DFT results

hexagonal Ba3SrNb2O9 (space group P63/m, no. 176) was studied in an optimally tuned hybrid (PBE-based), where its tuned share of exact exchange at short range equals 23.4 % and its spread of the Wannier function that it's tuned on equals 1.46 Å².
Within an optimally tuned hybrid (PBE-based), Cu2SiSe3 (space group Cc) is found to have a tuned share of exact exchange at short range of 26.4 % and a spread of the Wannier function that it's tuned on of 3.30 Å².
Within an optimally tuned hybrid (PBE-based), orthorhombic Mg2HgTe3 (space group Imm2, no. 44) is found to have a tuned share of exact exchange at short range of 32.6 % and a spread of the Wannier function that it's tuned on of 8.39 Å².
Within an optimally tuned hybrid (PBE-based), LiBeAs (space group P4/nmm) is found to have a tuned share of exact exchange at short range of 26.8 % and a spread of the Wannier function that it's tuned on of 3.17 Å².
monoclinic TiW2O8 (space group C2/c, no. 15) was studied in an optimally tuned hybrid (PBE-based), where its tuned share of exact exchange at short range equals 20.0 % and its spread of the Wannier function that it's tuned on equals 1.11 Å².
Within an optimally tuned hybrid (PBE-based), monoclinic Sn(OH)Br (space group C2/m, no. 12) is found to have a tuned share of exact exchange at short range of 37.1 % and a spread of the Wannier function that it's tuned on of 1.90 Å².
Within an optimally tuned hybrid (PBE-based), monoclinic BaSF (space group C2/m, no. 12) is found to have a tuned share of exact exchange at short range of 37.1 % and a spread of the Wannier function that it's tuned on of 4.17 Å².
orthorhombic ZnBeO2 (space group Pna21, no. 33) was studied in an optimally tuned hybrid (PBE-based), where its tuned share of exact exchange at short range equals 30.8 % and its spread of the Wannier function that it's tuned on equals 0.94 Å².
Within an optimally tuned hybrid (PBE-based), tetragonal Y2Ge2O7 (space group P43212, no. 96) is found to have a tuned share of exact exchange at short range of 29.2 % and a spread of the Wannier function that it's tuned on of 1.04 Å².
Mg2CdZn2Se5 (space group Imm2) was studied in an optimally tuned hybrid (PBE-based), where its tuned share of exact exchange at short range equals 36.1 % and its spread of the Wannier function that it's tuned on equals 2.65 Å².
Within an optimally tuned hybrid (PBE-based), monoclinic K2AsS3 (space group C2/m, no. 12) is found to have a tuned share of exact exchange at short range of 33.4 % and a spread of the Wannier function that it's tuned on of 3.06 Å².
monoclinic AsS2 (space group P21, no. 4) was studied in an optimally tuned hybrid (PBE-based), where its tuned share of exact exchange at short range equals 25.4 % and its spread of the Wannier function that it's tuned on equals 2.30 Å².